Simulation summary

PBEsol run on triclinic Ga2Al5P4As3 (P1), neutral Va(Al) (site 5 of 5), 28-atom supercell, referenced to the pure elements finished: ΔEf = 4.86 eV
r2SCAN run on CaZnTeO5 (C2/c) (remark: doubtful) finished: direction-averaged hole mass mh (harmonic mean) = 1.987 m₀